Computed values

Formula, Space group, System, Theory, Ionization energy [eV]
(100) CsCuS surface, Cmcm, 7.9 Å film, optPBE-vdW, 3.01